Simulation summary

Q: What does HSE06 ΔSCF on r2SCAN geometries give for a complex of a N dopant on a P site and an In vacancy in cubic indium(III) phosphide (F-43m, No. 216) (charge -3, atom: P with 3 In at 2.52 to 2.53 Å, 2.2 Å from the defect) (remark: such values missed their lab check, which had only other elements; one k-point can split like atoms by about 0.3 eV)?
A: The P 2p core-level shift relative to the perfect crystal is -1.24 eV.

Q: What does HSE06 ΔSCF on r2SCAN geometries give for a complex of a Si dopant on a Ga site and a Zn dopant on a Ga site in zinc-blende gallium(III) phosphide (charge 0, atom: P with 1 Si at 2.26 Å, 2 Ga at 2.38 Å and 1 Zn at 2.39 Å, 2.3 Å from the defect) (remark: such values missed their lab check, which had only other elements; one k-point can split like atoms by about 0.3 eV)?
A: The P 2p core-level shift relative to the perfect crystal is 0.12 eV.